Calculated properties

We ran DD-PBE0 on HSE06 geometries on Al(Ti)-v(O) in rutile titanium(IV) oxide in P42/mnm, no. 136 (charge 0, spin 1/2, about C1 symmetry, nucleus: Ti with 6 O at 1.99 to 2.08 Å, with the most spin) (remark: not checked against measurements) and found that its e²qQ/h of ⁴⁷Ti is 28.1 MHz.